Calculated properties

DFT (r2SCAN) gives ordered W0.5Mo0.5N (Imm2) (+2% [100] uniaxial strain) an a of 2.920 Å, a b-axis length of 5.709 Å, a lattice constant c of 4.941 Å, a calculated density of 12.41 g/cm^3, a ⟨d_NN⟩ of 2.164 Å and a shortest bond length from Mo to its first coordination sphere of 2.159 Å.

r²SCAN+rVV10 predicts that FeBiO2S (P4mm) (+4.5% [110] uniaxial strain) has a maximum spin magnetic moment on a single atom of 3.714 Bohr magnetons.

PBE+D3(BJ) gives CdSn2ZnO4 (P4mm) an electron band mass of 0.46 mₑ.

PET-OMat-S (machine-learned potential) predicts that AlGaIn2N4 (P3m1) (P3m1 ordering, 40% unlike pairs) has a volume per atom of 13.6 Å³ per atom.